Computed values

We ran HSE06-D3(BJ)//r2SCAN+rVV10 with a CCSD(T) cluster correction on the reaction O-H* + SiF4 → O-SiF3* + HF (first ligand exchange) on α-cristobalite SiO2(101) with 4.9 single silanols per nm² (1.63 nm² cell) (remark: not checked against measurements) and found that its reactant adsorption energy (negative if bound) is -0.31 eV, its E_rxn (non-interacting reactants to non-interacting products) is 0.01 eV, its ΔE_rxn from separated reactants to products still adsorbed on the surface is -0.30 eV and its energy cost of releasing the product molecule from the surface into the gas phase is 0.31 eV. We ran rev-vdW-DF2//r2SCAN+rVV10 on the reaction Ga(C2H5)3(g) → Ga(C2H5)2* + C2H5* (dissociative adsorption; Ga(C2H5)2 goes to the P atom and C2H5 to the In atom) at two top atoms that face each other across a trough (bare In and bare P) on bare InP(110) surface (1.47 nm² slab cell) (remark: not checked against measurements) and found that its adsorption energy before reaction (negative if bound) is -1.27 eV and its ΔE_rxn from the separated reactants to the product is -1.23 eV. When the reaction OH* + tBuOH → OtBu* + H2O (surface group's replacement) on hydroxyl-terminated hexagonal La₂O₃(0001) with a surface OH density of 10.0 nm⁻² (1.20 nm² slab cell) is calculated with r2SCAN+rVV10 (remark: not checked against measurements), the adsorption energy before reaction (negative if bound) is -1.18 eV. We ran rev-vdW-DF2//r2SCAN+rVV10 on the etch step (*Ge)2(*GeH)GeH + HCl(g) → (*Ge)2GeHCl + *GeH2 (HCl breaking the Ge-Ge dimer bond) on H-terminated Ge(100)-(2×1) (one H per dimer atom) (periodic slab with a lateral area of 1.28 nm²) (remark: not checked against measurements) and found that its reactant adsorption energy (negative if bound) is -0.20 eV. We ran HSE06-D3(BJ)//r2SCAN+rVV10 on the etch step (*NH)2(*O)SiF + H2O(g) → (*NH)2SiF(OH) + *OH (H2O breaking the Si-O back bond) on amorphous Si₂N₂O surface with 1.7 NH₂/nm², 3.4 OH/nm² and 3.4 NH/nm² (at the Si initially coordinated to one F (1.59 Å), one O (1.64 Å) and two N (1.69, 1.71 Å), cleavage of its 1.64 Å bond, 1.18 nm² surface cell) (remark: not checked against measurements; one patch of a glass that a learned potential made; one site of one small amorphous model; the surface is metastable, as it has a lower form) and found that its reactant adsorption energy (negative if bound) is -0.54 eV. We ran RPBE//r2SCAN+rVV10 on the etch step (*Si)(*SiH)2Si(CH3) + HF(g) → (*Si)(*SiH)SiF(CH3) + *SiH2 (HF breaking the Si-Si chain bond) on Si(110), with one H on each top Si atom (1.25 nm² cell) (remark: not checked against measurements) and found that its reactant adsorption energy (negative if bound) is -0.02 eV, its reaction energy ΔEr (product relative to isolated reactants) is 0.80 eV and its ΔE_rxn (separated reactants → product, best site found) is 0.72 eV. We ran rev-vdW-DF2//r2SCAN+rVV10 on the ligand transfer F* + SiCl4 → Cl* + SiFCl3, which hands Cl to a top Hf atom (originally bonded to 6 F; already with 2 Cl in place of as many F) on HfF₄ (100) surface (lateral cell area of 1.52 nm²) (remark: not checked against measurements) and found that its adsorption energy before reaction (negative if bound) is -0.29 eV. We ran rev-vdW-DF2//r2SCAN+rVV10 on the etch step CH3F(g) → CH3 (on 3 Ta) + F (on 3 Ta) (CH3F breaking its C-F bond) on bare Ta(110) surface (lateral cell area of 1.23 nm²) (remark: not checked against measurements) and found that its adsorption energy before reaction (negative if bound) is -0.31 eV and its ΔE from the separated reactants to the product is -3.30 eV. We ran rev-vdW-DF2//r2SCAN+rVV10 on the reaction O-H* + NbF5 → O-NbF4* + HF (first ligand exchange) on hydroxylated monoclinic HfO2(-111), with 2.3 terminal OH and 2.3 bridging OH per nm² (1.31 nm² cell) (remark: not checked against measurements; other bonds change too) and found that its reactant adsorption energy (negative if bound) is -2.98 eV. We ran RPBE//r2SCAN+rVV10 on the reaction AlCH3(g) + NH2* → NH(AlH(CH3))* (insertion in a surface bond) at a surface In atom on InN(0001) surface with spectator H adatoms away from the reaction site (θ_H = 0.75 ML, neighbouring In site occupied by H, cell area 1.30 nm²) (remark: not checked against measurements; its electronic state is in doubt; the path was followed in a higher electronic state; the surface has already gained unpaired spins; the surface rearranged as it relaxed) and found that its adsorption energy before reaction (negative if bound) is -2.99 eV. When the reaction N-AlEt2* + N2H4 → N-AlEt(NHNH2)* + C2H6 (co-reactant's ligand exchange; following N-H* + AlEt3 → N-AlEt2* + C2H6; the grafted Al is bonded to one N and two NH2 of the surface) on (0001) face of β-Si₃N₄ bearing 6.0 NH₂ and 6.0 NH per 100 Å² (periodic cell with a 1.50 nm² cross section) is calculated with r2SCAN+rVV10 (remark: not checked against measurements), the reactant adsorption energy (negative if bound) is -0.56 eV, the E_rxn (non-interacting reactants to non-interacting products) is -0.95 eV, the reaction energy at the best site found, after byproduct desorption and relative to the separated reactants is -1.54 eV, the ΔE_rxn from separated reactants to products still adsorbed on the surface is -1.21 eV and the energy cost of releasing the product molecule from the surface into the gas phase is 0.26 eV. When the reaction Ga(CH3)3(g) → Ga(CH3)2* + CH3* (dissociative adsorption; Ga(CH3)2 goes to the N atom and CH3 to the Ga atom) at two bonded surface atoms (bare Ga and bare N) on clean GaN(10-10), strained by +1.5% in its plane (1.35 nm² cell) is calculated with r2SCAN+rVV10 (remark: not checked against measurements), the adsorption energy before reaction (negative if bound) is -1.61 eV and the ΔE_rxn from the separated reactants to the product is -2.52 eV.